Computed values

[DFT (r2SCAN)] reduced-density amorphous InGaZnO₄ (ρ = 4.75 g cm⁻³), O atom (bonded to 2 Ga and 1 Zn; 3.99 Å from the defect) at an O vacancy (charge +2; the missing O was bonded to 2 In and 1 Zn; nearest metals Zn at 2.4 Å, Zn at 2.8 Å, In at 2.9 Å, Ga at 3.9 Å and Zn at 4.0 Å) (remark: such values missed their lab check; a learned potential made the glass; includes a lasting rearrangement of the glass; the sign means little, as η is near 1): quadrupole coupling C_Q of ¹⁷O = 3.75 MHz, field-gradient asymmetry η = 0.94